PtCu2 intermetallic (P-3m1), (11-20) slab, 8.0-Å-thick slab by HSE12s => calculated bandgap 0.00 eV